Relaxed structures from a DFT study of Ru (Fm-3m); under a constant hydrostatic pressure of 4 GPa, in shear on (111) along [11-2]

They can include metastable forms, forms that only their symmetry keeps from distorting, and reference structures, such as a clean host or a free molecule. Many lattices were held, and may come from another functional.

The crystal (Ru), relaxed in r2SCAN with the lattice free, under a hydrostatic pressure of 4 GPa:
{"group": "Fm-3m", "cell": {"a": 3.77}, "sites": [["Ru", "4a", 0, 0, 0]]}

The crystal (Ru), relaxed in r2SCAN with its shear strain held at 1.4% and its other strains free, under a hydrostatic pressure of 4 GPa:
{"group": "C2/m", "cell": {"a": 4.597, "b": 2.671, "c": 2.682, "beta": 125.54}, "sites": [["Ru", "2a", 0, 0, 0]]}

The crystal (Ru), relaxed in r2SCAN with its shear strain held at 3.5% and its other strains free, under a hydrostatic pressure of 4 GPa:
{"group": "C2/m", "cell": {"a": 4.569, "b": 2.679, "c": 2.707, "beta": 126.0}, "sites": [["Ru", "2a", 0, 0, 0]]}

The crystal (Ru), relaxed in r2SCAN with its shear strain held at 7% and its other strains free, under a hydrostatic pressure of 4 GPa:
{"group": "C2/m", "cell": {"a": 4.529, "b": 2.69, "c": 2.751, "beta": 126.81}, "sites": [["Ru", "2a", 0, 0, 0]]}

The crystal (Ru), relaxed in r2SCAN with its shear strain held at 10.5% and its other strains free, under a hydrostatic pressure of 4 GPa:
{"group": "C2/m", "cell": {"a": 4.5, "b": 2.699, "c": 2.799, "beta": 127.69}, "sites": [["Ru", "2a", 0, 0, 0]]}

The crystal (Ru), relaxed in r2SCAN with its shear strain held at 14% and its other strains free, under a hydrostatic pressure of 4 GPa:
{"group": "C2/m", "cell": {"a": 4.48, "b": 2.706, "c": 2.85, "beta": 128.66}, "sites": [["Ru", "2a", 0, 0, 0]]}

The crystal (Ru), relaxed in r2SCAN with its shear strain held at 17.5% and its other strains free, under a hydrostatic pressure of 4 GPa:
{"group": "C2/m", "cell": {"a": 4.47, "b": 2.711, "c": 2.905, "beta": 129.68}, "sites": [["Ru", "2a", 0, 0, 0]]}

The crystal (Ru), relaxed in r2SCAN with its shear strain held at 24.5% and its other strains free, under a hydrostatic pressure of 4 GPa:
{"group": "C2/m", "cell": {"a": 4.469, "b": 2.721, "c": 3.016, "beta": 131.88}, "sites": [["Ru", "2a", 0, 0, 0]]}

The crystal (Ru), relaxed in r2SCAN with its shear strain held at 21% and its other strains free, under a hydrostatic pressure of 4 GPa:
{"group": "C2/m", "cell": {"a": 4.466, "b": 2.717, "c": 2.959, "beta": 130.77}, "sites": [["Ru", "2a", 0, 0, 0]]}

The crystal (Ru), relaxed in PBEsol with the lattice free, under a hydrostatic pressure of 4 GPa:
{"group": "Fm-3m", "cell": {"a": 3.755}, "sites": [["Ru", "4a", 0, 0, 0]]}

The crystal (Ru), relaxed in PBEsol with its shear strain held at 1.4% and its other strains free, under a hydrostatic pressure of 4 GPa:
{"group": "C2/m", "cell": {"a": 4.578, "b": 2.66, "c": 2.671, "beta": 125.54}, "sites": [["Ru", "2a", 0, 0, 0]]}

The crystal (Ru), relaxed in PBEsol with its shear strain held at 3.5% and its other strains free, under a hydrostatic pressure of 4 GPa:
{"group": "C2/m", "cell": {"a": 4.55, "b": 2.668, "c": 2.696, "beta": 126.0}, "sites": [["Ru", "2a", 0, 0, 0]]}

The crystal (Ru), relaxed in PBEsol with its shear strain held at 7% and its other strains free, under a hydrostatic pressure of 4 GPa:
{"group": "C2/m", "cell": {"a": 4.511, "b": 2.679, "c": 2.74, "beta": 126.8}, "sites": [["Ru", "2a", 0, 0, 0]]}

The crystal (Ru), relaxed in PBEsol with its shear strain held at 10.5% and its other strains free, under a hydrostatic pressure of 4 GPa:
{"group": "C2/m", "cell": {"a": 4.482, "b": 2.688, "c": 2.788, "beta": 127.69}, "sites": [["Ru", "2a", 0, 0, 0]]}

The crystal (Ru), relaxed in PBEsol with its shear strain held at 14% and its other strains free, under a hydrostatic pressure of 4 GPa:
{"group": "C2/m", "cell": {"a": 4.463, "b": 2.694, "c": 2.839, "beta": 128.65}, "sites": [["Ru", "2a", 0, 0, 0]]}

The crystal (Ru), relaxed in PBEsol with its shear strain held at 17.5% and its other strains free, under a hydrostatic pressure of 4 GPa:
{"group": "C2/m", "cell": {"a": 4.454, "b": 2.699, "c": 2.893, "beta": 129.69}, "sites": [["Ru", "2a", 0, 0, 0]]}

The crystal (Ru), relaxed in PBEsol with its shear strain held at 24.5% and its other strains free, under a hydrostatic pressure of 4 GPa:
{"group": "C2/m", "cell": {"a": 4.454, "b": 2.708, "c": 3.005, "beta": 131.89}, "sites": [["Ru", "2a", 0, 0, 0]]}

The crystal (Ru), relaxed in PBEsol with its shear strain held at 21% and its other strains free, under a hydrostatic pressure of 4 GPa:
{"group": "C2/m", "cell": {"a": 4.45, "b": 2.704, "c": 2.949, "beta": 130.77}, "sites": [["Ru", "2a", 0, 0, 0]]}

The crystal (Ru), relaxed in RPBE with the lattice free, under a hydrostatic pressure of 4 GPa:
{"group": "Fm-3m", "cell": {"a": 3.812}, "sites": [["Ru", "4a", 0, 0, 0]]}

The crystal (Ru), relaxed in RPBE with its shear strain held at 1.4% and its other strains free, under a hydrostatic pressure of 4 GPa:
{"group": "C2/m", "cell": {"a": 4.648, "b": 2.701, "c": 2.712, "beta": 125.54}, "sites": [["Ru", "2a", 0, 0, 0]]}

The crystal (Ru), relaxed in RPBE with its shear strain held at 3.5% and its other strains free, under a hydrostatic pressure of 4 GPa:
{"group": "C2/m", "cell": {"a": 4.619, "b": 2.709, "c": 2.737, "beta": 125.99}, "sites": [["Ru", "2a", 0, 0, 0]]}

The crystal (Ru), relaxed in RPBE with its shear strain held at 7% and its other strains free, under a hydrostatic pressure of 4 GPa:
{"group": "C2/m", "cell": {"a": 4.58, "b": 2.72, "c": 2.782, "beta": 126.8}, "sites": [["Ru", "2a", 0, 0, 0]]}

The crystal (Ru), relaxed in RPBE with its shear strain held at 10.5% and its other strains free, under a hydrostatic pressure of 4 GPa:
{"group": "C2/m", "cell": {"a": 4.551, "b": 2.728, "c": 2.831, "beta": 127.69}, "sites": [["Ru", "2a", 0, 0, 0]]}

The crystal (Ru), relaxed in RPBE with its shear strain held at 14% and its other strains free, under a hydrostatic pressure of 4 GPa:
{"group": "C2/m", "cell": {"a": 4.532, "b": 2.735, "c": 2.883, "beta": 128.65}, "sites": [["Ru", "2a", 0, 0, 0]]}

The crystal (Ru), relaxed in RPBE with its shear strain held at 17.5% and its other strains free, under a hydrostatic pressure of 4 GPa:
{"group": "C2/m", "cell": {"a": 4.522, "b": 2.74, "c": 2.938, "beta": 129.68}, "sites": [["Ru", "2a", 0, 0, 0]]}

The crystal (Ru), relaxed in RPBE with its shear strain held at 24.5% and its other strains free, under a hydrostatic pressure of 4 GPa:
{"group": "C2/m", "cell": {"a": 4.524, "b": 2.748, "c": 3.053, "beta": 131.86}, "sites": [["Ru", "2a", 0, 0, 0]]}

The crystal (Ru), relaxed in RPBE with its shear strain held at 21% and its other strains free, under a hydrostatic pressure of 4 GPa:
{"group": "C2/m", "cell": {"a": 4.519, "b": 2.745, "c": 2.995, "beta": 130.76}, "sites": [["Ru", "2a", 0, 0, 0]]}
